When orthorhombic Cu₂InAlO₄ (Imm2, no. 44) is calculated with SevenNet-l3i5+D3(BJ) (machine-learned potential), the volume per atom is 11.9 Å3/atom.
We ran DFT (PBE) on rocksalt titanium nitride and found that its bulk modulus B is 273 GPa. In experiments on it, the bulk modulus is 292 GPa.
When rhombohedral aluminum carbide (-1.5% biaxial strain in the (0001) plane) is calculated with DFT (PBEsol), the m_h* (harmonic average over directions) is 0.758 m₀, the strain energy is 7.326 meV/atom and the average in-plane stress (tensile positive) is -7.002 GPa.
We ran rev-vdW-DF2 on trigonal Pb₄C₃Ge (P3m1, no. 156) and found that its volume per atom is 22.0 Å3/atom.
We ran PET-MAD-S 1.6 (machine-learned potential) on rhombohedral Li₈TiO₆ (R3̄, no. 148) (at 9 GPa) and found that its volume per atom is 7.6 Å3/atom.
We ran DFT (PBEsol) on MgTiGeO5 (Amm2) (+4.5% biaxial strain in the (100) plane) and found that its strain energy is 44.30 meV/atom and its average in-plane stress (tensile positive) is 13.16 GPa.
We ran DFT (PBEsol) on rhombohedral AgCrSeTe (R3m, no. 160) and found that its calculated E_g is 0.00 eV.
When orthorhombic Zr₃MoN₄ (Cmmm, no. 65) (at 12 GPa) is calculated with PBE+rVV10L, the DOS near E_F (about ±0.2 eV) is 0.307 states/eV per atom.